P at the W(001)/TiN(001) coincidence interface, one solute atom per 0.80 nm², matched at 8:9 surface cells, rotated by 45°, TiN strained by -0.2% and -0.2%
functional: r²SCAN
remark: not checked against measurements; an idealized interface, with no sites tried inside the TiN
free-surface segregation energy of a substitutional solute in tungsten, segregated to the W fracture surface (negative if bound): -5.02 eV

phosphorus solute at the Σ3[11̄0](112) symmetrical tilt grain boundary in body-centered cubic tungsten, one solute atom per 0.74 nm²
functional: r²SCAN
remark: not checked against measurements
solute segregation energy at the fracture surface, lowest-energy site of both surfaces, relative to a substitutional site in bulk W (negative means attraction to the surface): -3.93 eV